DFT results

* CrWTiHf₂N₅ (space group Imm2): SevenNet-0 (machine-learned potential) maximum phonon frequency at Γ (simulation cell) 511.0 cm-1
* SnGe₆Se₃S₂Te₂ (space group Imm2): PET-OMat-S (machine-learned potential) maximum phonon frequency at Γ (simulation cell) 246.3 cm-1
* Ag₃AuSn₄Sb₄ (space group P4̄3m): HISS maximum phonon frequency at Γ (simulation cell) 123.6 cm-1, enthalpy of mixing ΔH_mix from the F4̄3m end members AgSnSb and AuSnSb -4.62 meV per atom
* In2SnGeGa2Te6 (space group Amm2): PET-OMAD-S (machine-learned potential) maximum phonon frequency at Γ (simulation cell) 131.8 cm-1, enthalpy of mixing ΔH_mix from the I4mm end members InGeGaTe₃ and InSnGaTe₃ 2.440 meV per atom
* KNa3OBr2 (space group Immm): GGA-PBEsol maximum phonon frequency at Γ (simulation cell) 387.3 cm-1
* ordered Al₀.₂₅In₀.₇₅As (space group P4̄3m): r²SCAN maximum phonon frequency at Γ (simulation cell) 329.3 cm-1
* SrNb2O6 (space group P-31m): vdW-DF3-opt1 maximum phonon frequency at Γ (simulation cell) 726.7 cm-1
* Sr₂ScTiO₆ (space group Fm3̄m): GGA-PBEsol maximum phonon frequency at Γ (simulation cell) 793.4 cm-1, Hill-averaged Poisson ratio 0.267, polycrystalline longitudinal sound velocity 7.533 km s⁻¹, polycrystalline transverse sound velocity 4.248 km s⁻¹, elastic Debye temperature θ_D 603.9 K
* 2H-SrNiO₃: PET-OMAD-S (machine-learned potential) maximum phonon frequency at Γ (simulation cell) 664.4 cm-1
* SrPbGeSe4 (space group Ama2): PET-OMAD-S (machine-learned potential) maximum phonon frequency at Γ (simulation cell) 267.8 cm-1, enthalpy of mixing ΔH_mix from the Ama2 end members Sr₂GeSe₄ and Pb₂GeSe₄ -11.46 meV per atom
* SrCaAu₃Ag (space group C2): PET-OMat-S (machine-learned potential) maximum phonon frequency at Γ (simulation cell) 172.1 cm-1
* CaAl2Se2Te2 (space group Cccm): GGA-PBEsol maximum phonon frequency at Γ (simulation cell) 396.4 cm-1, direction-averaged hole mass m_h (harmonic mean) 0.489 m₀